silicon (100)-(2×1) with a single chlorine on each dimer atom, etch step (*Ge)2SiCl2 → the surface without it + SiCl2(g) (SiCl2 leaving; once the site has reacted with 1 Cl2; Ge in place of three of the site's Si neighbours), 1.18 nm² cell; RPBE//r2SCAN+rVV10 (remark: r2SCAN+rVV10 missed its lab check on desorption; includes the strain of a crowded layer); E_rxn to the isolated products: -0.67 eV; ΔE_des of the gaseous product: -0.24 eV